Computed values

Task: estimate the r²SCAN result for the (0 0 1) surface of Y2AgSe (Cmcm, no. 63) (8.3 Å film).
Answer: calculated E_gap 0.00 eV

Task: estimate the HSE result for the neutral point defect Se_Te (site 6 of 7) in SnGe7SeTe7 (P1, no. 1) (32-atom cell).
Answer: calculated maximum gap around the Fermi energy 0.240 eV and calculated energy of the lowest unoccupied state relative to the highest occupied state 0.240 eV

Q: What does HSE give for HfMo3S4Te2Se2 (Cm, no. 8)?
A: The DOS within ~0.4 eV of EF is 0.225 states/eV per atom.

Task: estimate the PET-OMat-S (machine-learned potential) result for CaMgNi2In4 (Amm2, no. 38).
Answer: G_Hill 23.93 GPa, VRH-averaged elastic modulus E 63.72 GPa, VRH Poisson's ratio 0.331, vL (polycrystal) 3.841 km s⁻¹, transverse wave speed cT in a polycrystalline solid 1.929 km s⁻¹ and elastic Debye temperature θD 234.6 K

Q: What does HSE give for the (0 0 1) surface of ZrTa5Mo6 (Immm, no. 71) (6.8 Å film) (remark: doubtful: it includes the strain energy of another functional's geometry)?
A: The surface formation energy is 3.04 J/m^2.

Task: estimate the rMS-RPBEl result for CrZnSF5 (P1, no. 1).
Answer: highest spin magnetic moment among all atomic sites 2.863 μB

Q: What does GGA-PBEsol give for the point defect Ge_Si in Fe5B2Si (Fmmm, no. 69) (1 in 4)?
A: The DOS within ~0.4 eV of EF is 0.910 states/eV per atom, the spin polarization around the Fermi energy is -40.40 %, the M_tot per cell is 31.46 μB and the highest spin magnetic moment among all atomic sites is 1.901 μB.

Q: What does HSE12s give for the (001) surface of HfPtPd2 (Cmcm) (9.2 Å film) (remark: doubtful)?
A: The work function φ is 4.83 eV.

Q: What does HSE06@PBE give for a 2D form of BiSbS2I2 (Pmn2_1, no. 31) (1 layer) (remark: doubtful: the k-points may have missed a band edge, or a crossing of bands)?
A: The calculated E_gap is 2.44 eV.

Q: What does r²SCAN give for the neutral point defect V_Mo (site 3 of 3) in Nb3Mo9Al4 (P-4m2, no. 115) (32-atom cell)?
A: The average nearest-neighbor outward relaxation at the defect site is -0.001 Å and the greatest distance moved by any host atom is 0.160 Å.

Q: What does r²SCAN give for the (1 0 0) surface of Sr2CoTcO6 (I4/m, no. 87) (5.5 Å film) (remark: not the ground state)?
A: The surface formation energy is 0.91 J/m^2.

Q: What does HISS give for ZnInSn (F-43m)?
A: The calculated E_gap is 0.00 eV.